DFT results

Within HSE06, W on In's site in InGaZnO4 (P2/m) (Ga and Zn ordered in rows, charge +2, spin 1/2, on the In site with 6 O at a mean 2.19 Å, about Ci symmetry, nucleus: W with 6 O at 1.92 to 2.04 Å, part of the defect and with the most spin) (remark: transition-metal guests' couplings missed their lab check; sensitive to the k-mesh; the orbital term is left out, and may be large; the isotropic part lacks core polarization; in a test radical the isotropic part was over 25% off the all-electron value) is found to have a b(¹⁸³W) (hyperfine tensor with A∥ = a + 2b) of -33.0 MHz.
Within DD-PBE0 on HSE06 geometries, W replacing Hf next to a missing Hf atom (W_Hf–V_Hf) in ordered Hf0.5Zr0.5O2 (Pc) (polar orthorhombic phase, Hf and Zr in alternate (001) planes, charge -1, spin 1/2, about C1 symmetry, nucleus: W with 7 O at 1.74 to 2.30 Å, part of the defect, 3.67 Å from the atom with the most spin) (remark: transition-metal guests' couplings missed their lab check; this charge is never the stable one; the isotropic part lacks core polarization) is found to have a b(¹⁸³W) (hyperfine tensor with A∥ = a + 2b) of -0.05 MHz.
Within r²SCAN on HSE06 geometries, C replacing O next to W replacing Hf (C_O–W_Hf) in monoclinic HfO2 (P21/c) (charge -1, spin 1/2, on the O site with 4 Hf at a mean 2.20 Å, about C1 symmetry, nucleus: W with 1 C at 1.85 Å and 6 O at 2.00 to 2.71 Å, part of the defect and with the most spin) (remark: transition-metal guests' couplings missed their lab check; the orbital term is left out, and may be large; the isotropic part lacks core polarization; in a test radical the isotropic part was over 25% off the all-electron value) is found to have a b(¹⁸³W) (hyperfine tensor with A∥ = a + 2b) of -29.5 MHz.